compound; case; method; remark; result
CdTe (F-43m) at a substitutional Sb doping level of 4.5×10²⁰ cm⁻³ (Te-site dopant fraction x = 3.12%); periodic dopant array, charge state q = 0, cell fixed to the undoped r2SCAN+rVV10 lattice, no SOC; TASK on r²SCAN geometries; not checked against measurements; hole–dopant scattering potential (rms matrix element × cell volume) for states 0.48 Å⁻¹ apart and 0.18 eV from the band edge 160 eV Å³
trigonal YOF; phosphorus substitutional on yttrium; r²SCAN with HSE06 band edges; a further charge may be stable; lowest stable charge state -2 e
hydroxylated m-HfO2(001) slab with 7.6 bridge-bonded OH per nm² of surface; "O atom (in Cl2HHfO; bonded to H and Hf, and to Hf of the surface) of the adsorbed product of the step O-HfCl3* + H2O → O-HfCl2(OH)* + HCl (earlier: HfCl4 binds at O-H and loses Cl as HCl), θ = 0.95 nm⁻²"; PBEsol ΔSCF on r²SCAN+rVV10 geometries; "not checked against measurements; the product may have lower forms"; O 1s BE shift from O with 2 bonded H neighbors in H2O vapor -2.70 eV
bare hexagonal La2O3(0001); Mo atom (bonded to 6 C) of intact adsorbed Mo(CO)6, coverage 0.83 per nm²; r²SCAN ΔSCF on r²SCAN+rVV10 geometries; "not checked against measurements; a bond of the surface opens; less sure for a transition metal in a compound"; initial-state part of the Mo 3d5/2 shift (relative to Mo bonded to 6 C in gaseous hexacarbonylmolybdenum) -1.12 eV